First-principles data

Au2BaP4 (Fddd, no. 70), Si substitutional on P
functional: r2SCAN with HSE06 band edges
number of unpaired spins in charge state 0: 1
number of unpaired spins in charge state -1: 0.00